Calculated properties

| Formula | Case | Method | Remark | 0 K thermochemical threshold energy [eV] |
|---|---|---|---|---|
| gas-phase dissociative ionization e⁻ + CrO2H(NMe2) → CrO2(NMe2) + H⁺ + 2 e⁻ | - | ωB97M-V//ωB97X-D3(BJ) | not checked against measurements; unsure, as CCSD(T) disagrees; the double hybrid and the other functionals disagree | 15.69 |
| gas-phase dissociative ionization e⁻ + La(NH2)(OEt)2 → La(OEt)2⁺ + NH2 + 2 e⁻ | - | ωB97M-V//ωB97X-D3(BJ) | not checked against measurements | 8.61 |
| gas-phase electron-impact dissociative ionization of YCl3·THF to neutral YCl2·THF + Cl⁺, with 2 electrons outgoing | thf: tetrahydrofuran | ωB97M-V//ωB97X-D3(BJ) | not checked against measurements | 18.72 |
| gas-phase dissociative electron attachment e⁻ + GaCl3(SMe2) → GaCl2(SMe2)⁻ + Cl | - | CCSD(T)//ωB97X-D3(BJ) | not checked against measurements | 1.92 |
| electron-attachment-induced ligand dissociation of gaseous Ru(CO)4(py) into Ru(CO)4⁻ and py | py: pyridine | ωB97M-V//ωB97X-D3(BJ) | not checked against measurements | -0.67 |
| the gas-phase dissociative ionization e⁻ + ReO2Cl3 → ReO2Cl2⁺ + Cl + 2 e⁻ | - | CCSD(T)//ωB97X-D3(BJ) | not checked against measurements; some of this molecule's thresholds have a large triples correction | 10.78 |
| gas-phase dissociative ionization e⁻ + AlH2(NMe2) → AlH2 + NMe2⁺ (rearranged) + 2 e⁻ | - | CCSD(T)//ωB97X-D3(BJ) | not checked against measurements | 9.86 |
| gas-phase dissociative ionization e⁻ + SeCl(OSiMe3) → Se(OSiMe3) + Cl⁺ + 2 e⁻ | - | CCSD(T)//ωB97X-D3(BJ) | not checked against measurements | 15.52 |